Simulation summary

K₅PdO₂Br (P4/mmm, #123), neutral Br-on-Pd antisite, 36-atom simulation cell, with respect to the elemental phases by r²SCAN → energy of formation -0.09 eV
Ca2Pd2Cu4P5 (I4/mmm), neutral Ca vacancy, 26-atom cell, from the pure elements by r²SCAN → energy of formation 3.24 eV